DFT results

1. B1 MgS: Kwant, on bands from HSE06 with spin-orbit coupling (remark: or less, for an indirect gap, without phonons) forward-bias peak tunneling current -6 log₁₀ of A/cm², tunneling current density at 0.3 V reverse bias -6 log₁₀ of A/cm²
2. monoclinic Cd1 Cu1 Ga1 S3 (space group Cm): Kwant, on bands from HSE06 with spin-orbit coupling forward-bias peak tunneling current 0.9 log₁₀ of A/cm², tunneling resistance-area product (RA) at zero bias -2.7 log₁₀ of Ω cm², tunneling current density at 0.3 V reverse bias 3.45 log₁₀ of A/cm²
3. chalcopyrite MgSiAs$_2$ (space group I$\bar{4}$2d): Kwant, on bands from HSE06 with spin-orbit coupling forward-bias peak tunneling current -3.3 log₁₀ of A/cm², tunneling resistance-area product (RA) at zero bias 1.8 log₁₀ of Ω cm², tunneling current density at 0.3 V reverse bias -1.08 log₁₀ of A/cm²
4. tetragonal Cu2 Ga1 In1 Te4 (space group I$\bar{4}$): Kwant, on bands from HSE06 with spin-orbit coupling forward-bias peak tunneling current 5.34 log₁₀ of A/cm², tunneling resistance-area product (RA) at zero bias -6.6 log₁₀ of Ω cm², tunneling current density at 0.3 V reverse bias 6.4 log₁₀ of A/cm²
5. orthorhombic Mg2 N4 Si1 Sn1 (space group Pmn2$_1$), plane: (1 0 0), donors: 10, acceptors: 10, bias: 0.6, permittivity: 11.3: Kwant, on bands from HSE06 with spin-orbit coupling (remark: or less, with a chosen permittivity of 11.3) forward-bias peak tunneling current -6 log₁₀ of A/cm²
6. rhombohedral Ag3 Mg2 O6 Sb1 (space group R$\bar{3}$c): Kwant, on bands from HSE06 with spin-orbit coupling forward-bias peak tunneling current -4.5 log₁₀ of A/cm², tunneling resistance-area product (RA) at zero bias 2.4 log₁₀ of Ω cm², tunneling current density at 0.3 V reverse bias -0.7 log₁₀ of A/cm²
7. wurtzite LiBr (space group P63mc): Kwant, on bands from HSE06 with spin-orbit coupling (remark: or less) forward-bias peak tunneling current -6 log₁₀ of A/cm², tunneling current density at 0.3 V reverse bias -6 log₁₀ of A/cm²
8. rhombohedral P3 Rb1 Zn4 (space group R$\bar{3}$m), donors: 5, acceptors: 5, bias: 0.3: Kwant, on bands from HSE06 with spin-orbit coupling (remark: or less, for an indirect gap, without phonons) forward-bias peak tunneling current -6 log₁₀ of A/cm²